At the PBEsol level, AsGa2In4P2Sb3 (space group P1, no. 1) shows an In4Ga2P3Sb3–In4Ga2As3Sb3 mixing energy (C2 endmembers as reference) of -0.577 meV/atom.
At the WC level, As2Ga2In4PSb3 (space group C2, no. 5) (remark: doubtful: it includes the strain energy of another functional's geometry) shows an In4Ga2P3Sb3–In4Ga2As3Sb3 mixing energy (C2 endmembers as reference) of -1.132 meV/atom.